optB88-vdW gives W substituting for Zr in HfZrNi2Ge4 (space group P4mm) (1 in 4) a D(E) averaged from about 0.4 eV below to about 0.4 eV above EF of 0.621 states/eV per atom.

HSE12s predicts that Hf5VNb2Co4 (space group I4/mmm) has a D(E) averaged from about 0.4 eV below to about 0.4 eV above EF of 0.509 states/eV per atom, a spin polarization near the Fermi level of 10.96 % and a largest on-site spin moment of 1.743 μ_B.

r2SCAN gives a neutral phosphorus-on-copper antisite in tetragonal YCu4P2 (space group No. 136) (28-atom simulation cell) a D(E) averaged from about 0.4 eV below to about 0.4 eV above EF of 0.239 states/eV per atom.

HSE06 predicts that a neutral copper vacancy in tetragonal Sc2CuAl (space group No. 123) (32-atom simulation cell) has a D(E) averaged from about 0.4 eV below to about 0.4 eV above EF of 0.531 states/eV per atom.

HSE06 gives a neutral zirconium vacancy in rhombohedral ordered ZrW0.5Mo1.5 (space group No. 166) (24-atom simulation cell) a D(E) averaged from about 0.4 eV below to about 0.4 eV above EF of 0.650 states/eV per atom.

r2SCAN+SOC gives an indium-for-germanium substitution in tetragonal Sc4Ge2O (space group No. 139) (1 in every 10 substituted) a D(E) averaged from about 0.4 eV below to about 0.4 eV above EF of 0.741 states/eV per atom.

PBEsol predicts that triclinic Ta3W3Mo2 (space group No. 2) has a D(E) averaged from about 0.4 eV below to about 0.4 eV above EF of 0.514 states/eV per atom.

PBEsol gives a neutral In-on-V antisite in VNi5In (space group P4/mmm) (28-atom cell) a D(E) averaged from about 0.4 eV below to about 0.4 eV above EF of 0.619 states/eV per atom.

PBEsol predicts that Li substituting for Ni in Ca2NiAgC (space group P4/mmm) (12.5% Li) has a D(E) averaged from about 0.4 eV below to about 0.4 eV above EF of 0.386 states/eV per atom.

HSE06 predicts that a neutral yttrium vacancy in cubic Y3ScO (space group No. 221) (35-atom simulation cell) has a D(E) averaged from about 0.4 eV below to about 0.4 eV above EF of 0.974 states/eV per atom.

MS0 predicts that a neutral niobium vacancy (next to 4 C and 2 N) in monoclinic Hf4Nb2C3N3 (space group No. 10) (24-atom simulation cell) has a D(E) averaged from about 0.4 eV below to about 0.4 eV above EF of 0.202 states/eV per atom.

PBEsol gives an indium-for-titanium substitution (12-fold site) in tetragonal Ti5Se4 (space group No. 87) (1 in every 15 substituted) a D(E) averaged from about 0.4 eV below to about 0.4 eV above EF of 0.673 states/eV per atom.

TASK predicts that a neutral tin vacancy (5-fold site) in tetragonal Sr2Mg4Sn3Bi (space group No. 115) (30-atom simulation cell) (remark: doubtful) has a D(E) averaged from about 0.4 eV below to about 0.4 eV above EF of 0.242 states/eV per atom.

HSE06 predicts that a neutral N vacancy (next to 1 Ga) in In2Ga2N3As (space group R3m) (32-atom cell) has a D(E) averaged from about 0.4 eV below to about 0.4 eV above EF of 0.104 states/eV per atom.

HSEsol gives Pt substituting for Cu in Pd5CuIn2 (space group Pbam) (1 in 4) a D(E) averaged from about 0.4 eV below to about 0.4 eV above EF of 0.292 states/eV per atom.

LDA predicts that a chlorine-for-nitrogen substitution in hexagonal Ba3FeN3 (space group No. 176) (1 in every 12 substituted) has a D(E) averaged from about 0.4 eV below to about 0.4 eV above EF of 0.442 states/eV per atom, a spin polarization near the Fermi level of -2.66 %, a total spin moment per cell of 0.351 μ_B and a largest on-site spin moment of 2.021 μ_B.

MS0 gives Al substituting for Ge in Ti5Ge3 (space group P63/mcm) (1 in 12) a D(E) averaged from about 0.4 eV below to about 0.4 eV above EF of 0.632 states/eV per atom.

r2SCAN gives a platinum-for-palladium substitution in tetragonal YPd2Si2 (space group No. 139) (25% Pt-doped) a D(E) averaged from about 0.4 eV below to about 0.4 eV above EF of 0.470 states/eV per atom.

SCAN+rVV10 gives tetragonal MnFe4PdNi4 (space group No. 99) a D(E) averaged from about 0.4 eV below to about 0.4 eV above EF of 0.611 states/eV per atom, a spin polarization near the Fermi level of -52.33 % and a largest on-site spin moment of 3.699 μ_B.

r2SCAN predicts that tetragonal Fe3Co4Al (space group No. 123) has a D(E) averaged from about 0.4 eV below to about 0.4 eV above EF of 0.239 states/eV per atom, a spin polarization near the Fermi level of 18.12 % and a largest on-site spin moment of 3.004 μ_B.

LDA predicts that orthorhombic TiWB2 (space group No. 26) has a D(E) averaged from about 0.4 eV below to about 0.4 eV above EF of 0.219 states/eV per atom.

PBEsol gives an aluminum-for-gallium substitution in triclinic Ba2Mg2Ga (space group No. 2) (1 in every 6 substituted) a D(E) averaged from about 0.4 eV below to about 0.4 eV above EF of 0.717 states/eV per atom.

PBEsol gives Mo5B2As (space group I4/mcm) a D(E) averaged from about 0.4 eV below to about 0.4 eV above EF of 0.683 states/eV per atom, a shear modulus (VRH average) of 115.3 GPa, a Hill Young's modulus EH of 304.1 GPa, a C11 of 450.6 GPa, a C12 of 178.8 GPa and a C13 of 231.0 GPa.

r2SCAN predicts that a neutral native strontium interstitial in orthorhombic Sr3Pd4Sb4 (space group No. 47) (33-atom simulation cell) has a D(E) averaged from about 0.4 eV below to about 0.4 eV above EF of 0.287 states/eV per atom.

PBEsol gives a hafnium-for-zirconium substitution in tetragonal ZrTi2AgN (space group No. 123) (25% Hf-doped) a D(E) averaged from about 0.4 eV below to about 0.4 eV above EF of 0.787 states/eV per atom.

HSEsol predicts that a neutral nickel vacancy (site 3 of 4) in monoclinic Y3Ni8Ag (space group No. 8) (36-atom simulation cell) has a D(E) averaged from about 0.4 eV below to about 0.4 eV above EF of 0.501 states/eV per atom.

r2SCAN predicts that a neutral Al vacancy in Y3IrAl3SnGe (space group P3) (27-atom cell) has a D(E) averaged from about 0.4 eV below to about 0.4 eV above EF of 0.319 states/eV per atom.

BLYP predicts that a hafnium-for-niobium substitution in tetragonal NbW7 (space group No. 123) (1 in every 4 substituted) has a D(E) averaged from about 0.4 eV below to about 0.4 eV above EF of 0.427 states/eV per atom.

r2SCAN gives a titanium-for-tantalum substitution (site 1 of 2) in monoclinic Ta2MoAlN2 (space group No. 11) (1 in every 8 substituted) a D(E) averaged from about 0.4 eV below to about 0.4 eV above EF of 0.343 states/eV per atom.

HSE03 gives Mn substituting for W (site 1 of 2) in W3Mo3Al2 (space group Pmm2) (1 in 12) a D(E) averaged from about 0.4 eV below to about 0.4 eV above EF of 0.402 states/eV per atom.

r2SCAN gives Pd substituting for Ru in TiTa3RuCo7 (space group R3m) (1 in 4) a D(E) averaged from about 0.4 eV below to about 0.4 eV above EF of 1.052 states/eV per atom, a spin polarization near the Fermi level of -8.63 % and a largest on-site spin moment of 1.596 μ_B.

BEEF-vdW predicts that a neutral niobium-on-aluminum antisite (next to 8 Al, 3 Nb and 1 W) in orthorhombic TiNb2WAl12 (space group No. 35) (48-atom simulation cell) has a D(E) averaged from about 0.4 eV below to about 0.4 eV above EF of 0.295 states/eV per atom.